NaOH (sodium hydroxide) in Pmn21 by r²SCAN, of the electrons alone, at long wavelengths -> refractive index 1.473, birefringence 0.014; vs expt.: NaOH (orthorhombic, Cmcm): refractive index = 1.457 (at 589 nm, least principal value)
arsenopyrite-type FeAsSe by r²SCAN, of the electrons alone -> refractive index 4.445, birefringence 0.296
MgTiO(PO4)F in P212121 by PBEsol, of the electrons alone, at long wavelengths -> refractive index 1.976, birefringence 0.180
ordered Zr0.75Ti0.25O2 in Fmm2 by r²SCAN, of the electrons alone, at long wavelengths -> refractive index 2.293, birefringence 0.149
Pb3TiO6 in Cm by r²SCAN, of the electrons alone, at long wavelengths -> refractive index 2.396, birefringence 0.062
Li4Ca3Si2N6 in C2/m by r²SCAN, of the electrons alone, at long wavelengths -> refractive index 2.147, birefringence 0.077
potassium magnesium scandium telluride (KMgScTe3) in Cmcm by r²SCAN, of the electrons alone, at long wavelengths -> refractive index 2.529, birefringence 0.500
Cs2RbLuF6 in Fm-3m by r²SCAN, of the electrons alone, at long wavelengths -> refractive index 1.463, birefringence 0.000
calcium palladium titanium oxide (Ca2PdTiO6) in P21/c by r²SCAN, of the electrons alone, at long wavelengths -> refractive index 2.805, birefringence 0.083
K2Te3 (potassium tritelluride) in Pnma by r²SCAN, of the electrons alone, at long wavelengths -> refractive index 2.818, birefringence 1.583
cesium bismuth rhenium oxide (Cs2BiReO6) in P-1 by r²SCAN, of the electrons alone, at long wavelengths -> refractive index 1.733, birefringence 0.100
tetragonal perovskite PTO by r²SCAN, of the electrons alone, at long wavelengths -> refractive index 2.437, birefringence 0.065; vs expt.: refractive index = 2.668 (ceramic, at 633 nm)
AgInGeSe4 in I-4 by r²SCAN, of the electrons alone, at long wavelengths -> refractive index 2.765, birefringence 0.005
antifluorite sodium oxide by r²SCAN, of the electrons alone, at long wavelengths -> refractive index 1.688, birefringence 0.000
Li2ZrTeO6 in R3 by r²SCAN, of the electrons alone, at long wavelengths -> refractive index 1.993, birefringence 0.042
neodymium titanium tantalum oxide (NdTiTaO6) in Pmc21 by r²SCAN, of the electrons alone, at long wavelengths -> refractive index 2.278, birefringence 0.155
Na3Sc(BO3)2 in P-1 by r²SCAN, of the electrons alone, at long wavelengths -> refractive index 1.685, birefringence 0.134
cesium niobium tungsten oxide (CsNbWO6) in Cc by r²SCAN, of the electrons alone, at long wavelengths -> refractive index 2.157, birefringence 0.070
lead lutetium copper sulfide (PbLuCuS3) in Cmcm by r²SCAN, of the electrons alone, at long wavelengths -> refractive index 2.987, birefringence 0.150
tin osmium sulfide (SnOsS) in Pmn21 by PBEsol, of the electrons alone -> refractive index 4.578, birefringence 0.485
CaGa2S4 (calcium thiogallate) in Fddd by r²SCAN, of the electrons alone, at long wavelengths -> refractive index 2.278, birefringence 0.233
CdSnF6 in R-3 by r²SCAN, of the electrons alone, at long wavelengths -> refractive index 1.484, birefringence 0.018
α-sodium aluminate by r²SCAN, of the electrons alone, at long wavelengths -> refractive index 1.669, birefringence 0.057; vs expt.: NaAlO2 (Pna21): refractive index = 1.566 (at 589 nm)
Sm2WSiO8 in I-4 by r²SCAN, of the electrons alone, at long wavelengths -> refractive index 2.023, birefringence 0.060